hybrid DFT (HSE06) gives a thin film exposing the (010) face of Co2LaZn5 (~7 Å thick, indexed on the ordered crystal's axes, outermost Zn replaced by Cd) a theoretical band gap of 0.00 eV.
DFT (PBEsol) predicts that a (100)-oriented surface of tetragonal Al5Ni2Ta (space group I4/mmm, no. 139) (film thickness 7.9 Å) has a theoretical band gap of 0.00 eV.